Calculated properties

Crystal  Symmetry  Functional  Density ρ [g/cm³]  Mean nearest-neighbor separation [angstrom]  Cell length a [angstrom]  c-axis lattice parameter [angstrom]  Mean S-site bond distance (CN = 7) [angstrom]
AgCaClS  R-3m, #166  HSE06+D3  3.829  2.686  4.152  37.56  2.732